First-principles data

Within MACE-MPA-0 (machine-learned potential), Sn2GeSeTe2 (P3m1) (applied [1-100]–[0001] shear of +4.5%) is found to have an energy difference ΔE with respect to the unstrained lattice of 2.798 meV atom⁻¹ and a σ_shear of 0.692 GPa.